DFT results

VBi3 (Cmce) by r2SCAN+rVV10 → formation energy 0.09 eV/atom
Sc2SnS4 (P2/m) by r2SCAN+rVV10 → formation energy -1.67 eV/atom
Cr3CAs (Cmcm), no spin by r2SCAN → formation energy 0.09 eV/atom
Cr2CoGa (P-3m1, no. 164) by r2SCAN → formation energy -0.10 eV/atom
CaBi2TeSe3 (P2/m) by r2SCAN → formation energy -0.92 eV/atom
KFeO(CO3) (Pnma, no. 62) by r2SCAN+U → formation energy -1.74 eV/atom
lithium bromide (P6_3/mmc, no. 194) by r2SCAN+rVV10 → formation energy -1.73 eV/atom; vs experiment: LiBr (Fm-3m): formation enthalpy -83.7 kcal/mol (single crystal, 298 K)
MgRu2O6 (P-31m, no. 162) by HSE06 → formation energy -1.31 eV/atom
ZrGe2N4 (P-3m1) by r2SCAN → formation energy -0.61 eV/atom
WCu3 (P2_1, no. 4) by r2SCAN → formation energy 0.07 eV/atom
Sr2Cu2IrO5 (Cmmm, no. 65) by r2SCAN → formation energy -1.59 eV/atom
Mn3Si6O16 (P-1) by r2SCAN+U+rVV10 → formation energy -2.77 eV/atom
Co2B6O9ClF2(NO3) (R3, no. 146) by r2SCAN+U+rVV10 → formation energy -2.06 eV/atom
Al2TiO5 (Pnna) by r2SCAN → formation energy -3.20 eV/atom; vs experiment: Al2TiO5 (Cmcm): formation enthalpy -629.9 kcal/mol (298 K)
GaTi3O6 (P-1, no. 2) by r2SCAN+U → formation energy -2.84 eV/atom
Sc2Au4ZnAl (P4/mmm, no. 123) by r2SCAN → formation energy -0.69 eV/atom
copper niobate (I4_1/amd, no. 141) by r2SCAN → formation energy -2.35 eV/atom
Rb2HfW3O12 (R-3m, no. 166) by r2SCAN+rVV10 → formation energy -2.64 eV/atom
SnW2Se6 (R-3m) by r2SCAN+rVV10 → formation energy -0.41 eV/atom
Au2HfO5 (P1, no. 1) by r2SCAN → formation energy -1.37 eV/atom
Sr3LaScAs4 (P2_1/m, no. 11) by r2SCAN → formation energy -1.50 eV/atom
La3Ni2B2N3 (I4/mmm, no. 139) by r2SCAN → formation energy -1.15 eV/atom
LaAu2InO4 (P4mm, no. 99) by r2SCAN → formation energy -1.49 eV/atom
Ta13Ge2 (P4_2/m, no. 84), without spin polarization by r2SCAN → formation energy -0.13 eV/atom